First-principles data

the beta-ZrSi (110) surface (7.0 Å film) was studied in GGA-PBEsol, where its specific surface energy equals 2.65 J m-2.
Within DFT-LDA, the orthorhombic ScNbSi2 (010) surface (Pmc2_1) (15.6 Å film) (remark: doubtful: it includes the strain energy of another functional's geometry) is found to have a specific surface energy of 2.38 J m-2.
The (11-20) surface of Mg2LaTaO6 (R-3) (8.4 Å film) was studied in RPBE (remark: doubtful: it includes the strain energy of another functional's geometry), where its specific surface energy equals 0.69 J m-2.
Within MACE-MPA-0 (machine-learned potential), the AuCu3-type LuGa3 (111) surface (12.0 Å film) is found to have a specific surface energy of 0.90 J m-2.
the hexagonal CdSe (10-10) surface (15.2 Å film) was studied in PBE+D3(BJ) (remark: doubtful: it includes the strain energy of another functional's geometry), where its specific surface energy equals 0.48 J m-2.
the tetragonal RuIn3 (001) surface (P4_2/mnm) (7.4 Å film) was studied in GGA-PBE, where its specific surface energy equals 1.23 J m-2.
Within DFT-LDA, the (001) surface of TiAl2 (I41/amd) (12.1 Å film) (remark: doubtful: it includes the strain energy of another functional's geometry) is found to have a specific surface energy of 1.84 J m-2.
the orthorhombic Rh2SiGe (010) surface (Pmc2_1) (6.4 Å film) was studied in DFT-LDA (remark: doubtful: it includes the strain energy of another functional's geometry), where its specific surface energy equals 2.58 J m-2.
the monoclinic SrZn2N2 (110) surface (P2/m) (7.6 Å film) was studied in vdW-DF (remark: doubtful: it includes the strain energy of another functional's geometry), where its specific surface energy equals 0.46 J m-2.
The (110) surface of WMoGeSi3 (P4mm) (6.8 Å film) was studied in MACE-MPA-0 (machine-learned potential), where its specific surface energy equals 1.81 J m-2.
Within PW91, the orthorhombic TiIrO4 (010) surface (Cmmm) (9.8 Å film) (remark: doubtful: it includes the strain energy of another functional's geometry) is found to have a specific surface energy of 0.93 J m-2.
the zinc-blende AlAs (110) surface (8.1 Å film) was studied in GGA-PBEsol (remark: doubtful: it includes the strain energy of another functional's geometry), where its specific surface energy equals 0.78 J m-2.
the rhombohedral IrCu (11-20) surface (R-3m) (8.0 Å film) was studied in r2SCAN meta-GGA, where its specific surface energy equals 2.47 J m-2.
The (110) surface of RuNiAl2 (P4/mmm) (8.4 Å film) was studied in DFT-LDA (remark: doubtful: it includes the strain energy of another functional's geometry), where its specific surface energy equals 2.30 J m-2.
Within PET-MAD-S 1.6 (machine-learned potential), the 2H-ScCuO2 (11-20) surface (P6_3/mmc) (4.9 Å film) is found to have a specific surface energy of 1.38 J m-2.
the hexagonal Be2Mn (10-10) surface (P6_3/mmc) (10.7 Å film) was studied in PET-OMAD-S (machine-learned potential), where its specific surface energy equals 3.34 J m-2.
the tetragonal YFe2Si2 (100) surface (I4/mmm) (7.8 Å film) was studied in revPBE (remark: doubtful: it includes the strain energy of another functional's geometry), where its specific surface energy equals 2.22 J m-2.
Within PET-OMat-S+D3(BJ) (machine-learned potential), the trigonal CaBe2As2 (11-20) surface (P-3m1) (9.5 Å film) is found to have a specific surface energy of 1.00 J m-2.
Within rSCAN, the (110) surface of NaLiSiH6 (F-43m) (7.5 Å film) (remark: doubtful: it includes the strain energy of another functional's geometry) is found to have a specific surface energy of 0.41 J m-2.
the fcc Pb (001) surface (7.4 Å film) was studied in PET-MAD-S 1.6 (machine-learned potential), where its specific surface energy equals 0.47 J m-2. In the lab, Pb (fcc, Fm-3m) shows a mean surface energy of 0.61 J/m² (best value, extrapolated to 0 K).
Within revPBE, the orthorhombic SiGeO4 (100) surface (Cmmm) (6.1 Å film) (remark: doubtful: it includes the strain energy of another functional's geometry) is found to have a specific surface energy of 0.70 J m-2.
Within MACE-MPA-0 (machine-learned potential), the rhombohedral Au2InSnSb2 (11-20) surface (R3m) (4.8 Å film) is found to have a specific surface energy of 0.34 J m-2.
Within MACE-MPA-0 (machine-learned potential), the orthorhombic MnCoB4 (110) surface (Pmm2) (4.7 Å film) is found to have a specific surface energy of 1.53 J m-2.
Within GGA-PBEsol, the (111) surface of Rb2OsBr6 (Fm-3m) (17.9 Å film) is found to have a specific surface energy of 0.08 J m-2.